bixbyite Y2O3, defect pair of an aluminum dopant on an yttrium site and an aluminum dopant on an yttrium site, charge -1, spin 1/2, on the Y site with 6 O at a mean 2.28 Å and the Y site with 6 O at a mean 2.28 Å, about C1 symmetry, nucleus: Y with 6 O at 2.24 to 2.39 Å, 3.83 Å from the atom with the most spin by HSE06 (remark: hardly checked against measurements for such a metal; the orbital term is left out, and may be large; the isotropic part lacks core polarization) → isotropic hyperfine constant a of yttrium-89 -19.8 MHz, anisotropic ⁸⁹Y hyperfine parameter b (A∥ = a + 2b) -2.36 MHz